Computed values

Q: What does PET-OMat-S (machine-learned potential) give for a sheet of CdI2 (remark: without LO-TO splitting)?
A: The highest optical phonon frequency at Γ is 158 1/cm.